With r²SCAN+rVV10, we obtain for the reaction Mn* + 2 Cl* + Hacnac(g) → Mn vacancy + MnCl(acnac)(g) + HCl(g) (acnac = 4-iminopent-2-en-2-olate) at a top Mn atom (originally bonded to 5 Cl) on MnCl2(10-14) (1.58 nm² cell) (remark: this method missed its lab check on which materials etch) an overall reaction energy per atom removed of 2.76 eV.

Calculations on cubic niobium in Im-3m (under (110)[1-10] shear, all other stress components relaxed) with RPBE (remark: past the first instability in r2SCAN) yield a τ_true at shear strain γ = 24.5% of 8.16 GPa.

Calculations on a surface Ti atom (bonded to 7 Si, and to C of the adsorbate; level with the adsorbate-free surface's top heavy atom) beside intact adsorbed BMe3 on bare C54-phase TiSi2(001) (surface coverage 0.64 nm⁻²) with PBEsol ΔSCF on r²SCAN+rVV10 geometries (remark: its lab check passed, but had no case like this; the thin slab distorts; the surface is metastable, as it has a lower form; a bond of the surface opens) yield a Ti 2p3/2 chemical shift referenced to the substrate's own Ti 2p3/2 line of 0.56 eV.

Calculations on interstitially dissolved nitrogen just under the stepped (321) face of molybdenum (adsorbate density 10.8 N nm⁻² (6/cell), lowest-energy position of the weakest-bound atom for depths from 2.15 to 4.3 Å, remaining adsorbates on the surface) with r²SCAN+rVV10 on rescaled rev-vdW-DF2 geometries (remark: the same calculation in rev-vdW-DF2 missed its lab check on pure metals; a whole plane shifted sideways, so it may depend on the slab's size) yield an energy relative to adsorbed N of 1.28 eV.

Calculations on a Na adatom on W(100) with transition-state theory on PBEsol with r²SCAN+rVV10's prefactor (remark: the same calculation in r2SCAN+rVV10 missed its lab check on barriers) yield a single-path hopping rate in the most favorable direction at 25 °C of 7.3e+09 s⁻¹, a single-path hopping rate in the most favorable direction at 100 °C of 2.2e+10 s⁻¹ and a single-path hopping rate in the most favorable direction at 250 °C of 7.8e+10 s⁻¹.

Calculations on one impact of a neutral 25 eV Ar atom on bare non-crystalline Al2O3 (impinging along the normal, 0.1 Å from the highest Al atom, its line 0.10 Å from an Al 0.5 Å down from the top and 1.69 Å from an O at the top, 0 K slab, depth counted downward from the host's highest atom, negative above it) with r²SCAN molecular dynamics (remark: one trajectory, not a mean; a learned potential made the glass) yield an instantaneous separation r between the projectile and its nearest neighbour at 56 fs of 2.89 Å, an instantaneous separation r between the projectile and its nearest neighbour at 81.4 fs of 3.29 Å, an instantaneous separation r between the projectile and its nearest neighbour at 106.4 fs of 3.41 Å and an instantaneous separation r between the projectile and its nearest neighbour at 131.2 fs of 3.82 Å.

Calculations on Ce on In's site in InAlP2 in P-4m2 with DD-RSH-CAM (remark: not checked against measurements) yield a single stable charge state of the dopant of 0.00 e.

Calculations on SiH3Cl* on Si-terminated CoSi2(111) precovered by CH2CHCH2* at 6.3 nm⁻² (surface cell area 1.12 nm²) with rev-vdW-DF2 (remark: this method missed its lab check on clean surfaces; the surface itself rearranges; the search may have missed a lower arrangement of the layer) yield a surface binding energy of the adsorbate, Eb (negative if bound) of -0.34 eV and a change in E_ads with respect to the pristine surface (positive = less strongly bound) of -0.05 eV.

With r²SCAN on HSE06 geometries, we obtain for Ga on Sn's site next to N on O's site in rutile SnO2 in P42/mnm (charge -1, spin 1/2, about C2v symmetry, nucleus: O with 3 Sn at 2.06 to 2.08 Å, 2.97 Å from the atom with the most spin, mean of 4 alike) (remark: in a test radical the isotropic part was over 25% off the all-electron value) a ¹⁷O hyperfine coupling (Axx + Ayy + Azz)/3 of -2.65 MHz and a ¹⁷O anisotropic hfi parameter (A∥ − a)/2 of -2.38 MHz.

Calculations on an O atom (bonded to 1 Ga and 3 Zn; to 1 Ga and 2 Zn without the defect; 3.15 Å from the defect) at interstitial H (charge -1; as H on metal; nearest metals Zn at 1.6 Å, Zn at 1.7 Å, Ga at 2.8 Å, Ga at 3.3 Å and Zn at 3.4 Å) in amorphous Ga-Zn oxide (Ga:Zn = 1:1) with r2SCAN meta-GGA (remark: not checked against measurements; a learned potential made the glass; usually not the lowest form at this charge; includes a lasting rearrangement of the glass; without the cell's charged background, about 0.2 eV higher per unit of positive charge; with the core hole its sign may differ) yield an initial-state O 1s core-level binding energy shift relative to the O average in the defect-free film of 0.39 eV and a ΔEB(O 1s, initial state) with respect to the same site in the defect-free cell of 0.72 eV.

With HSE06 hybrid DFT, we obtain for Cl_O in amorphous In-Ga oxide (In:Ga = 1:5) (n-type limit (EF at the CBM), references ½Cl2 and ½O2) (remark: a learned potential made the glass; not checked against measurements; some of its traps are shallow in r2SCAN, and may ionise in a larger cell) a SD of E_form over sites (charge state -1) of 0.60 eV.

With r2SCAN meta-GGA, we obtain for an O atom (bonded to 4 In; 2.55 Å from the defect) at interstitial H (charge -1; as H on metal; nearest metals In at 1.8 Å, In at 2.1 Å, In at 2.8 Å, In at 3.1 Å and In at 3.2 Å) in In-Zn-O in the amorphous phase (In:Zn at. ratio 5:1) (remark: such values missed their lab check; a learned potential made the glass; usually not the lowest form at this charge) a ¹⁷O QCC (C_Q) of -2.19 MHz and an EFG tensor asymmetry of 0.58.